Simulation summary

crystal; space group; case; theory; remark; result; experiment
CoPdRu; P3m1; -; PBEsol; -; "ρ_calc 11.38 g cm⁻³; average nearest-neighbour interatomic distance 2.561 Å; lattice parameter along the a axis 2.672 Å; lattice parameter c 12.57 Å; avg. NN distance at the Pd site (12 neighbors) 2.652 Å"; -
SnFe₂Sr₃Se₉; P3̄m1; -; PBEsol; -; "ρ_calc 5.484 g cm⁻³; average nearest-neighbour interatomic distance 2.599 Å; lattice parameter along the a axis 7.114 Å; lattice parameter c 8.318 Å; avg. NN distance at the Se site (2 neighbors) 2.487 Å"; -
beta-tin elemental silicon; -; -; r2SCAN; -; "ρ_calc 3.057 g cm⁻³; average nearest-neighbour interatomic distance 2.479 Å; lattice parameter along the a axis 4.773 Å; lattice parameter c 2.679 Å; d_min(Si–any atom) 2.479 Å"; Si (Fd-3m): density = 2.33 g/cm³ (bulk)
ordered GaTe₀.₅S₀.₅; P3m1; ordered P3m1 structure with 17% unlike-atom pairs; HSE06+D3; -; "ρ_calc 4.702 g cm⁻³; average nearest-neighbour interatomic distance 2.465 Å; lattice parameter along the a axis 3.840 Å; lattice parameter c 33.09 Å"; -
In₄LaCa; F4̄3m; -; r2SCAN; -; "ρ_calc 6.514 g cm⁻³; average nearest-neighbour interatomic distance 3.240 Å; lattice parameter along the a axis 8.666 Å; avg. NN distance at the In site (6 neighbors) 3.064 Å"; -
ordered Sc₀.₇₅Al₀.₂₅N; Cmmm; -; r2SCAN; -; "ρ_calc 4.220 g cm⁻³; average nearest-neighbour interatomic distance 2.178 Å"; -
ZnMn₅; Cmmm; -; PBEsol; -; "ρ_calc 8.515 g cm⁻³; average nearest-neighbour interatomic distance 2.362 Å; lattice parameter along the a axis 3.825 Å; lattice parameter b 9.068 Å; lattice parameter c 3.824 Å; avg. NN distance at the Zn site (14 neighbors) 2.622 Å"; -
ordered ZrSe₁.₅Te₀.₅; P6̄m2; -; rev-vdW-DF2; -; "ρ_calc 5.758 g cm⁻³; average nearest-neighbour interatomic distance 2.767 Å; lattice parameter along the a axis 3.730 Å; lattice parameter c 26.18 Å; avg. NN distance at the Zr site (6 neighbors) 2.768 Å"; -
In₆CuCo₅; Cmmm; -; PBEsol; -; "ρ_calc 9.764 g cm⁻³; average nearest-neighbour interatomic distance 2.661 Å; lattice parameter along the a axis 4.376 Å; lattice parameter b 13.15 Å; lattice parameter c 6.187 Å; avg. NN distance at the In site (14 neighbors) 2.859 Å"; -
Fe₂SrBa₃S₉; P3m1; -; PBEsol; not the ground state; "ρ_calc 4.251 g cm⁻³; average nearest-neighbour interatomic distance 2.466 Å; lattice parameter along the a axis 6.511 Å; lattice parameter c 9.576 Å; mean radius of the first coordination shell around the sulfur site 2.298 Å"; -
Cu₅PtPd₂; Cmmm; -; r2SCAN; -; "ρ_calc 11.62 g cm⁻³; average nearest-neighbour interatomic distance 2.573 Å; lattice parameter along the a axis 7.005 Å; lattice parameter b 7.671 Å; lattice parameter c 3.859 Å; avg. NN distance at the Cu site (12 neighbors) 2.638 Å"; -
Cu2HgSnSeS2Te; Cm; -; r2SCAN; -; "ρ_calc 6.136 g cm⁻³; average nearest-neighbour interatomic distance 2.424 Å; lattice parameter along the a axis 8.235 Å; lattice parameter b 8.220 Å; lattice parameter c 7.025 Å; angle between the a and c axes of the conventional cell 125.3 °"; -
ZrCa₂O₄; I4/mmm; -; HSE06; -; "ρ_calc 3.886 g cm⁻³; average nearest-neighbour interatomic distance 2.089 Å; lattice parameter along the a axis 4.082 Å; lattice parameter c 12.07 Å; avg. NN distance at the Ca site (9 neighbors) 2.736 Å"; -
Ru₂Pt₂GeSi₃; Pm; -; r2SCAN; -; "ρ_calc 10.72 g cm⁻³; average nearest-neighbour interatomic distance 2.416 Å; lattice parameter along the a axis 5.663 Å; lattice parameter b 3.218 Å; lattice parameter c 6.370 Å; angle between the a and c axes of the conventional cell 90.19 °"; -
LaHgGa; P63/mmc; -; r2SCAN; -; "ρ_calc 8.872 g cm⁻³; average nearest-neighbour interatomic distance 2.922 Å; lattice parameter along the a axis 4.670 Å; lattice parameter c 8.110 Å; avg. NN distance at the Hg site (3 neighbors) 2.696 Å"; -
LuY₃Te₂SeS; Pm; -; PBEsol; -; "ρ_calc 6.861 g cm⁻³; average nearest-neighbour interatomic distance 2.782 Å; lattice parameter along the a axis 7.081 Å; lattice parameter b 4.036 Å; lattice parameter c 7.222 Å; angle between the a and c axes of the conventional cell 108.7 °"; -
YHf2Al4; I4/mmm; -; r2SCAN; -; "ρ_calc 6.548 g cm⁻³; average nearest-neighbour interatomic distance 2.797 Å; lattice parameter along the a axis 6.989 Å; lattice parameter c 5.750 Å; avg. NN distance at the Hf site (10 neighbors) 2.906 Å"; -
CuKRb₂Cs₂As₂; R3̄m; -; HSE06; -; "ρ_calc 3.911 g cm⁻³; average nearest-neighbour interatomic distance 3.130 Å; lattice parameter along the a axis 6.090 Å; lattice parameter c 27.33 Å; mean radius of the first coordination shell around the arsenic site 2.359 Å"; -
GdSrF₅; P4/mmm; -; PBEsol; -; "ρ_calc 6.113 g cm⁻³; average nearest-neighbour interatomic distance 2.407 Å; lattice parameter along the a axis 3.842 Å; lattice parameter c 6.255 Å; avg. NN distance at the Gd site (8 neighbors) 2.299 Å"; -
Si₂H₂Cl₄; P2₁/c; -; r²SCAN+rVV10; -; "ρ_calc 1.837 g cm⁻³; average nearest-neighbour interatomic distance 1.763 Å; lattice parameter along the a axis 6.993 Å; lattice parameter b 6.470 Å; lattice parameter c 8.294 Å; angle between the a and c axes of the conventional cell 105.6 °"; -
Li₄Sr₃Si₂; C2/m; -; r2SCAN; -; "ρ_calc 2.498 g cm⁻³; average nearest-neighbour interatomic distance 2.908 Å; lattice parameter along the a axis 10.68 Å; lattice parameter b 4.928 Å; lattice parameter c 9.479 Å; angle between the a and c axes of the conventional cell 112.5 °"; -
Ni₃Ba₂P₃; Immm; -; r2SCAN; -; "ρ_calc 5.405 g cm⁻³; average nearest-neighbour interatomic distance 2.449 Å; lattice parameter along the a axis 4.026 Å; lattice parameter b 4.039 Å; lattice parameter c 41.09 Å; mean radius of the first coordination shell around the nickel site 2.319 Å"; -
MnFe3B4; Cm; -; r2SCAN; -; "ρ_calc 6.752 g cm⁻³; average nearest-neighbour interatomic distance 1.968 Å"; -
titanium(IV) oxide; P4₁2₁2; -; PBEsol; -; "ρ_calc 1.827 g cm⁻³; average nearest-neighbour interatomic distance 1.806 Å; lattice parameter along the a axis 5.900 Å; lattice parameter c 8.343 Å; avg. NN distance at the Ti site (4 neighbors) 1.807 Å"; TiO2 (rutile, P42/mnm): density = 4.26 g/cm³ (white pigment)